PdAgSn6 in R-3 / r2SCAN / density: 7.695 g cm⁻³ / mean distance to the closest neighbouring atom: 2.702 Å / a: 6.660 Å / cell length c: 15.61 Å / mean Ag-site bond distance (CN = 6): 2.858 Å